Calculated properties

[r2SCAN and r2SCAN+rVV10] MoSeS in P-6m2: largest Pockels coefficient = 0.18 pm/V, largest n3r = 11.2 pm/V, largest n3r over the permittivity along the field = 0.72 pm/V
[r2SCAN and r2SCAN+rVV10] CdC₂H₃PO₃·H₂O in Pmn2₁: largest Pockels coefficient = 1.79 pm/V, largest n3r = 9.09 pm/V, largest n3r over the permittivity along the field = 1.57 pm/V
[r2SCAN and r2SCAN+rVV10] Ba2MgP2 in Cmc21: largest Pockels coefficient = 4.53 pm/V, largest n3r = 99.4 pm/V, largest n3r over the permittivity along the field = 6.41 pm/V
[r2SCAN] Cd₅(BO₃)₃F in Cm: largest Pockels coefficient = 3.04 pm/V, largest n3r = 20.1 pm/V, largest n3r over the permittivity along the field = 1.72 pm/V
[r2SCAN and r2SCAN+rVV10] MgZnSnSe₄ in I4̄: largest Pockels coefficient = 5.71 pm/V, largest n3r = 89.3 pm/V, largest n3r over the permittivity along the field = 9.85 pm/V
[r2SCAN] Cu₂B₂Se₃S in C2: largest Pockels coefficient = 1.03 pm/V, largest n3r = 25.5 pm/V, largest n3r over the permittivity along the field = 2.65 pm/V
[r2SCAN] GeRuS in Pmn2₁: largest Pockels coefficient = 4.59 pm/V, largest n3r = 425 pm/V, largest n3r over the permittivity along the field = 15.6 pm/V
[r2SCAN] CdGaPS in R3m: largest Pockels coefficient = 2.93 pm/V, largest n3r = 58.9 pm/V, largest n3r over the permittivity along the field = 5.57 pm/V
[r2SCAN] Y₆Al₂SiS₁₄ in P3: largest Pockels coefficient = 2.88 pm/V, largest n3r = 45.0 pm/V, largest n3r over the permittivity along the field = 2.47 pm/V
[r2SCAN] Sr₂LaNbN₄ in Pmn2₁: largest Pockels coefficient = 7.45 pm/V, largest n3r = 99.8 pm/V, largest n3r over the permittivity along the field = 5.73 pm/V
[r2SCAN] barium tetrafluoridobromate(III) (BaBr₂F₈) in I4̄: largest Pockels coefficient = 2.59 pm/V, largest n3r = 10.2 pm/V, largest n3r over the permittivity along the field = 1.13 pm/V
[r2SCAN and r2SCAN+rVV10] InAlTe₃ in Cc: largest Pockels coefficient = 17.0 pm/V, largest n3r = 431 pm/V, largest n3r over the permittivity along the field = 32.7 pm/V
[r2SCAN] ZrNiGe half-Heusler: largest Pockels coefficient = 1.76 pm/V, largest n3r = 139 pm/V, largest n3r over the permittivity along the field = 5.97 pm/V, refractive index = 4.292
[r2SCAN] Li8SiO6 in P63cm: largest Pockels coefficient = 1.59 pm/V, largest n3r = 6.81 pm/V, largest n3r over the permittivity along the field = 1.01 pm/V
[r2SCAN] gallium metaphosphate (GaP₃O₉) in Cc: largest Pockels coefficient = 0.64 pm/V, largest n3r = 2.70 pm/V, largest n3r over the permittivity along the field = 0.47 pm/V
[r2SCAN] CaTi₂SnO₆ in Amm2: largest Pockels coefficient = 11.9 pm/V, largest n3r = 133 pm/V, largest n3r over the permittivity along the field = 7.43 pm/V